InGa3As2Sb2 [#38] was studied in HISS, where its computed lowest direct bandgap equals 0.377 eV.